Calculated properties

Compound, Case, Theory, Remark, Thermodynamic energy threshold E_thr at 0 K [eV]
gas-phase dissociative ionization e⁻ + TiCl3(NHtBu) → TiCl2(NHtBu)⁺ (rearranged) + Cl + 2 e⁻, -, ωB97M-V//ωB97X-D3(BJ), not checked against measurements, 11.49
gas-phase dissociative ionization e⁻ + ZnMe2(NCMe) → ZnMe(NCMe)⁺ + CH3 + 2 e⁻, NCMe: acetonitrile, B2GP-PLYP-D3(BJ)//ωB97X-D3(BJ), not checked against measurements, 7.83
dissociative attachment process e + WH2F2 → F + WH2F⁻ in the gas phase, -, CCSD(T)//ωB97X-D3(BJ), not checked against measurements; a ground state's spin is unsure, 4.67
gas-phase dissociative ionization e⁻ + TiF4(py) → TiF4⁺ + pyridine + 2 e⁻, py: pyridine, B2GP-PLYP-D3(BJ)//ωB97X-D3(BJ), not checked against measurements, 15.31
the gas-phase dissociative electron attachment e⁻ + CH3CHFCH3 → CH3CHF + CH3⁻, parent molecule: 2-fluoropropane, CCSD(T)//ωB97X-D3(BJ), not checked against measurements, 3.84
the gas-phase dissociative ionization e⁻ + TaCl2(OH) → TaCl2⁺ + OH + 2 e⁻, -, r2SCAN-D4//ωB97X-D3(BJ), not checked against measurements; a ground state's spin is unsure, 13.08
gas-phase ion-pair formation e⁻ + SnMeI2 → SnMeI⁺ + I⁻ + e⁻, -, CCSD(T)//ωB97X-D3(BJ), not checked against measurements, 6.70
F⁻ + CF3C(O)CF2⁺ ion-pair channel of gas-phase (CF3)2CO under electron impact, parent molecule: hexafluoroacetone, r2SCAN-D4//ωB97X-D3(BJ), not checked against measurements, 10.90
the gas-phase dissociative electron attachment e⁻ + AlCl2(NH2) → AlCl2⁻ + NH2, -, CCSD(T)//ωB97X-D3(BJ), not checked against measurements, 2.26
gas-phase dissociative ionization e⁻ + SnEt2Cl2 → SnEtCl2 + C2H5⁺ + 2 e⁻, -, r2SCAN-D4//ωB97X-D3(BJ), not checked against measurements, 10.64
gas-phase ion-pair formation e⁻ + SbCl2(NMe2) → SbCl2⁻ + NMe2⁺ + e⁻, -, ωB97M-V//ωB97X-D3(BJ), "not checked against measurements; a ground state's spin is unsure; the ion is taken intact, though it has a lower isomer", 9.30
"e + SiH2I2 → I + SiH2I+ + 2e (dissociative ionization, gas phase)", -, PBE0-D3(BJ)//ωB97X-D3(BJ), not checked against measurements, 10.78
gas-phase dissociative ionization e⁻ + SiH(NEt2) → Si(NEt2)⁺ + H + 2 e⁻, -, ωB97M-V//ωB97X-D3(BJ), not checked against measurements, 9.16
"e + WHCl5 → H + WCl5+ + 2e (dissociative ionization, gas phase)", -, r2SCAN-D4//ωB97X-D3(BJ), not checked against measurements, 9.77
gas-phase dissociative ionization e⁻ + Si(OMe)3(OPh) → Si(OMe)3⁺ + OPh + 2 e⁻, -, B2GP-PLYP-D3(BJ)//ωB97X-D3(BJ), not checked against measurements; spin-contaminated, 10.72
gas-phase dissociative ionization e⁻ + InMe(SMe) → InMe + SMe⁺ + 2 e⁻, -, CCSD(T)//ωB97X-D3(BJ), not checked against measurements, 10.73
gas-phase dissociative ionization e⁻ + Nb(NMe2)4 → Nb(NMe2)3⁺ + NMe2 + 2 e⁻, -, ωB97M-V//ωB97X-D3(BJ), not checked against measurements, 8.69
gas-phase dissociative ionization e⁻ + ZrCpBr3 → ZrBr3⁺ + Cp + 2 e⁻, -, r2SCAN-D4//ωB97X-D3(BJ), not checked against measurements, 11.64
gas-phase dissociative electron attachment e⁻ + ZnEt2(PMe3) → ZnEt(PMe3) + C2H5⁻, -, PBE0-D3(BJ)//ωB97X-D3(BJ), not checked against measurements, 3.08
electron-attachment-induced cleavage of vapor-phase CoOI into neutral CoO and the atomic iodine anion, -, CCSD(T)//ωB97X-D3(BJ), not checked against measurements, -0.18
gas-phase DEA reaction e⁻ + ZnO → Zn + O⁻, -, PBE0-D3(BJ)//ωB97X-D3(BJ), not checked against measurements; the neutral has a lower form, -0.17
the gas-phase dissociative ionization e⁻ + SiHFClBr → SiHFCl + Br⁺ + 2 e⁻, -, ωB97M-V//ωB97X-D3(BJ), not checked against measurements, 15.80
gas-phase dissociative electron attachment e⁻ + BMe2(AsH3) → BMe2⁻ + AsH3, -, CCSD(T)//ωB97X-D3(BJ), not checked against measurements; the neutral has a lower form, 0.30
dissociative attachment process e + MoF4(NH2) → F + MoF3(NH2)⁻ in the gas phase, -, ωB97M-V//ωB97X-D3(BJ), not checked against measurements, 2.94
the gas-phase dissociative electron attachment e⁻ + ZrCp(OH) → ZrCp⁻ + OH, -, B2GP-PLYP-D3(BJ)//ωB97X-D3(BJ), not checked against measurements, 5.15
gas-phase dissociative electron attachment e⁻ + GaF3(py) → GaF2(py)⁻ (as loosely held pieces) + F, py: pyridine, ωB97M-V//ωB97X-D3(BJ), not checked against measurements, 3.32
I⁺ fragment ion production via e⁻ + SnHI2 → SnHI + I⁺ + 2e⁻ in the gas phase, -, PBE0-D3(BJ)//ωB97X-D3(BJ), not checked against measurements, 11.86
H⁻ + AlH⁺ ion-pair channel of gas-phase AlH2 under electron impact, -, ωB97M-V//ωB97X-D3(BJ), not checked against measurements, 9.36
gas-phase dissociative electron attachment e⁻ + Ge(OH)(Me-amd) → Ge(OH)⁻ + Me-amd, "Me-amd: N,N'-dimethylacetamidinato", r2SCAN-D4//ωB97X-D3(BJ), not checked against measurements, 2.78
O⁺ fragment ion production via e⁻ + SiOCl → SiCl + O⁺ + 2e⁻ in the gas phase, -, ωB97M-V//ωB97X-D3(BJ), not checked against measurements, 19.33
"dissociative electron ionisation of isolated In(SH)2 (products: In(SH), SH⁺, 2 e⁻)", -, CCSD(T)//ωB97X-D3(BJ), not checked against measurements, 11.67
dissociative attachment process e + SiOCl → Cl + SiO⁻ in the gas phase, -, r2SCAN-D4//ωB97X-D3(BJ), not checked against measurements, 1.93